Formula & Case & Method & Remark & Result \\
\hline
4H-SiC (space group P6₃mc) with 1.56% of the C atoms replaced by Cd (7.6×10²⁰ cm⁻³) & dopants: neutral and periodic, site: hexagonal, neighbors: 4 Si, lattice: undoped r2SCAN, site symmetry: 3m, SOC: off & TASK on r2SCAN geometries & not checked against measurements & calculated mean energy of the lowest minority-spin impurity band in the gap above the valence band edge 1.92 eV; calculated bottom of the lowest minority-spin dopant-induced band in the gap, with respect to the VBM 1.83 eV; calculated top of the lowest impurity band in the minority-spin channel in the band gap, measured from the valence band maximum 1.97 eV; occupancy of the lowest minority-spin impurity band in the band gap 100 %; Cd character of the lowest minority spin in-gap impurity band 29 %; proportion of the lowest in-gap impurity band localised on the neighbours of Cd (minority spin) 29 % \\
GaN (P63mc) at a doping level of 2.7×10²¹ cm⁻³ (6.25% substitution of Ga by Hg) & neutral dopants arranged periodically, fixed undoped r2SCAN cell, without spin-orbit interaction & TASK on r2SCAN geometries & not checked against measurements; the valence band edge is ill-defined & calculated mean energy of the lowest minority-spin impurity band in the gap above the valence band edge 0.08 eV; calculated bottom of the lowest minority-spin dopant-induced band in the gap, with respect to the VBM -0.17 eV; calculated top of the lowest impurity band in the minority-spin channel in the band gap, measured from the valence band maximum 0.89 eV; occupancy of the lowest minority-spin impurity band in the band gap 84 %; Hg character of the lowest minority spin in-gap impurity band 18 %; proportion of the lowest in-gap impurity band localised on the neighbours of Hg (minority spin) 47 % \\